Simulation summary

Q: What does HSE06 give for an elementary O diffusion step along O–Si(IV)–O in non-crystalline SiO2 (sample E, around site 38, 123° and 116° Si–O–Si bridges)?
A: The E_form vs. the atom in crystalline Si is 3.99 eV and the final-state energy relative to the initial state of the hop is 0.445 eV.

Q: What does kinetic Monte Carlo on r2SCAN (VASP) give for oxygen on Re(0001), after 1000 L of O2 at 450 K?
A: The θO is 0.72 ML.

Q: What does HSE06 with spin–orbit coupling give for As for Si in the film (site 13, with 6 Ti and 2 Si as neighbours) at a contact of amorphous Ti0.50Si0.50 on Si, sample 6?
A: The segregation energy E_seg from the bulk is -0.783 eV and the ΦBn shift is -0.00137 eV.

Q: What does the mean of r2SCAN and BEEF-vdW give for oxygen on Ag(111), after 300 L of O2 at 600 K (remark: a saddle wasn't confirmed)?
A: The adsorption energy of the last O atoms added is -0.35 eV and the average adsorption energy E_ads per oxygen adatom is -0.422 eV.

Q: What does r2SCAN (our DFT code, on VASP's structure) give for substitutional Ga on Si site 5 (6 Ti and 3 Si neighbors) in the film of the amorphous Ti0.50Si0.50/Si contact (sample 2)?
A: The segregation energy E_seg from the bulk is -0.338 eV and the ΦBn shift is 0.00303 eV.

Task: estimate the a tunnelling model on HSE06 with spin–orbit coupling result for P substituting for Ge in plane 5 (site 3, 2 Ge and 2 Si neighbors) at the a-Ti0.50(Si,Ge)0.50/Si0.5Ge0.5 interface, sample 22.
Answer: log₁₀ of the contact resistance-area product in Ω·cm² -9.48

Q: What does OrbMol (a learned potential, on PBE0 structures) give for the insertion of CCl(SH) into H3C-GeH3?
A: The insertion barrier ΔE‡ is 91.46 kJ/mol, the ΔE_rxn is -245.50 kJ/mol and the S–T gap of the attacking species is 101.99 kJ/mol.

Q: What does r2SCAN (our DFT code, relaxing) give for the S-doped Cu Σ11(113) grain boundary (substitution at the loose site)?
A: The ΔE_seg per defect is -0.228 eV, the grain boundary formation energy is 0.0151 J/m², the grain-boundary free volume is 1.67 angstrom and the specific resistance γR is 1.135 fΩ m².